Task: estimate the r²SCAN result for cesium palladium hydride (Cs2PdH2) (Pnnm).
Answer: lattice constant a 6.948 angstrom, lattice parameter b 8.512 angstrom and lattice parameter c 5.532 angstrom

Task: estimate the r²SCAN result for Co2AuTe4 (I41/amd).
Answer: average DOS within approximately ±0.4 eV of the Fermi level 0.343 states/eV per atom

Task: estimate the HSE result for Sb substituting for Se (site 4 of 4) in LaSe2 (Pma2) (1 in 16) (remark: doubtful).
Answer: net magnetic moment of the simulation cell (spin only) 0.000 Bohr magnetons and largest single-site spin moment (m_max) 0.000 Bohr magnetons

Task: estimate the DFT-LDA result for a (010)-oriented film of WPt3Ni intermetallic (~14 Å thick, indexed on the ordered crystal's axes, outermost Pt replaced by Pd).
Answer: work function Φ 4.9 eV

Q: What does GGA-PBEsol give for Cl substituting for O (next to 2 Ge and 1 Ti) in TiGeO4 (Pmc21) (1 in 16) (remark: doubtful: the moment doesn't fit the electron count, so bands are partly filled on this k-mesh)?
A: The computed largest energy gap near the Fermi level is 3.019 eV and the computed highest occupied to lowest unoccupied eigenvalue gap is 0.000 eV.

Q: What does r²SCAN give for titanium gallium carbide (Ti3GaC) (C2/m)?
A: The lattice constant a is 10.64 angstrom, the lattice parameter b is 3.113 angstrom, the lattice parameter c is 8.849 angstrom, the calculated density is 5.270 g/cm^3, the ⟨d_NN⟩ is 2.176 angstrom and the β angle of the conventional unit cell is 104.4 deg.

Task: estimate the MACE-MPA-0 (machine-learned potential) result for LaScPd2 (P4/mmm).
Answer: bulk modulus K 72 GPa

Task: estimate the r²SCAN result for vanadium molybdenum antimonide (V3Mo3Sb2) (R32).
Answer: enthalpy of formation -0.2 eV/atom